DFT results

When orthorhombic MnNb2HfP2 (Pmn21) is calculated with RPBE, the density of states within about 0.4 eV of the Fermi level is 0.578 states/eV per atom, the spin polarisation near the Fermi level is 2.76 % and the largest spin moment on one atom is 1.934 μB. When a (001) slab of monoclinic ScInO3 (C2/m) (19.7 Å film) is calculated with MACE-MPA-0 (machine-learned potential), the surface energy is 0.8 J/m2. We ran LDA on a sheet of Pt2Se3Te (remark: doubtful) and found that its work function is 4.8 eV. We ran LDA on a free-standing 2D crystal of Janus SnSSe (P3m1) (2 layers) (remark: doubtful) and found that its electron affinity is 5.4 eV. When a Mg-for-Ga substitution (Mg_Ga) in rhombohedral AlGaInScS6 (R3) (1 in 4) is calculated with PBE (remark: doubtful), the net spin moment of the cell is 0.475 μB and the largest spin moment on one atom is 0.024 μB. We ran r2SCAN on a Sb-for-Mg substitution (Sb_Mg) in monoclinic Cd2MgSe3 (P21) (1 in 4) and found that its net spin moment of the cell is 1 μB and its largest spin moment on one atom is 0.298 μB. When a Ba-for-K substitution (Ba_K) in rhombohedral Pd2KO3 (R-3m) (1 in 8) is calculated with HSE06, the calculated gap between filled and empty levels is 1.135 eV, the net spin moment of the cell is 1 μB and the largest spin moment on one atom is 0.571 μB. We ran revPBE on a Sb-for-Si substitution (Sb_Si) (site 1 of 4) in monoclinic PdPt2TiSi4 (Pm) (6.25% Sb) and found that its density of states within about 0.4 eV of the Fermi level is 0.510 states/eV per atom. When a N-for-O substitution (N_O) (site 1 of 5) in monoclinic NbTaK2O6 (C2) (1 in 18) is calculated with PBE0@PBE, the net spin moment of the cell is 1 μB and the largest spin moment on one atom is 0.256 μB. When MgHg3S3O (P3m1) is calculated with PBEsol, the highest zone-centre vibration of the computed cell is 556.0 cm⁻¹ and the energy of mixing from MgHg3O4 and MgHg3S4 in the P3m1 structure is 12.84 meV/atom. When a neutral vacancy on the Sr sublattice (V_Sr) in tetragonal TiZrSr2O6 (I4/m) (30-atom cell) is calculated with PBEsol (remark: doubtful: the moment doesn't fit the electron count, so bands are partly filled on this k-mesh), the net spin moment of the cell is 1.823 μB and the largest spin moment on one atom is 0.131 μB. We ran r2SCAN on a (101) slab of tetragonal Cu2Ca3O4Cl2 (I4/mmm) (11.4 Å film) and found that its work function is 5.1 eV. When a (111) slab of cubic Al3Ir (Pm-3m) (8.9 Å film) is calculated with r2SCAN (remark: doubtful: it includes the strain energy of another functional's geometry), the surface energy is 1.0 J/m2. When a free-standing 2D crystal of monoclinic BiSbSeTe2 (P2/m) (2 layers) is calculated with PBE+D3(BJ), the electron affinity is 4.5 eV. When Y2In2Al3GaO12 (R3) is calculated with PBEsol, the volume is 11 Å³/atom. When trigonal CdMgAsCl (P3m1) is calculated with HSE06, the calculated band gap is 0.4 eV. We ran r2SCAN on monoclinic potassium tetrachloroferrate(III) (KFeCl4) (P21/c) and found that its largest spin moment on one atom is 3.906 μB. We ran PBE on a Pt-for-Ni substitution (Pt_Ni) in C15 Ni2La (Fd-3m) (1 in 16) and found that its substitution energy is -1.3 eV. We ran PBE+D3(BJ) on monoclinic Sn4Se3S5 (Cm) and found that its formation energy is -0.5 eV/atom. We ran PBE on a free-standing 2D crystal of monoclinic InSb3Te6 (Cm) (1 layer) (remark: doubtful) and found that its ionization energy is 4.8 eV. When a (010) slab of monoclinic Zn2Ag2LaNa (Cm) (4.7 Å film) is calculated with PBEsol, the mean distance to the nearest neighbour is 2.749 Å, the distance between the film's outermost nuclei is 2.922 Å and the shortest distance between two atoms is 2.558 Å. We ran PBEsol on a N-for-O substitution (N_O) in cubic BZO (Pm-3m) (4.17% N) and found that its lattice constant a is 4.196 Å, its mean distance from the doped site to its 2 nearest neighbours is 2.112 Å and its change in volume per atom is 0.370 %. We ran LDA on monoclinic In3AlPAs3 (Pm) (remark: doubtful: it includes the strain energy of another functional's geometry) and found that its energy of mixing from In4PAs3 and Al4PAs3 in the Pmm2 structure is 4.653 meV/atom. When monoclinic Mn2SSe (C2/m) (under +3.6% of biaxial strain in the (11-20) plane ({110} on the underlying cubic axes)) is calculated with vdW-DF-cx (remark: not the ground state), the density of states within about 0.4 eV of the Fermi level is 0.598 states/eV per atom, the spin polarisation near the Fermi level is -18.40 % and the largest spin moment on one atom is 4.122 μB. We ran LDA on a (010) slab of triclinic Al5Cu2 (P-1) (5.7 Å film) and found that its surface energy is 1.1 J/m2. When a (010) slab of orthorhombic NiCoB (Ima2) (7.4 Å film) is calculated with PBE, the calculated band gap is 0.0 eV. When a vanadium-for-Ti substitution in orthorhombic Ti2Mg3O7 (Cmc21) (25% V) is calculated with PBEsol, the net spin moment of the cell is 0.997 μB and the largest spin moment on one atom is 0.891 μB. When the (100) surface of NaNO2 (Imm2) (5.3 Å film) is calculated with PBEsol, the ionization energy is 5.3 eV. When a Sb-for-Te substitution (Sb_Te) in zinc-blende cadmium telluride (F-43m) (1 in 16) is calculated with PBEsol, the lattice constant a is 6.485 Å, the mean distance from the doped site to its 4 nearest neighbours is 2.736 Å and the change in volume per atom is -0.292 %. We ran PBE on a (110) slab of cubic lithium antimonide (4.6 Å film) and found that its ionization energy is 3.5 eV. In experiments on Li3Sb (α, Na3As type, P63/mmc), the ionisation energy is 3.9 eV (photoemissive threshold). We ran r2SCAN on trigonal niobium disilicide (NbSi2) (P3212) and found that its density of states within about 0.4 eV of the Fermi level is 0.307 states/eV per atom. When a (0001) slab of trigonal Fe2Mn (P-3m1) (7.1 Å film) is calculated with PBE (remark: doubtful), the work function is 3.8 eV.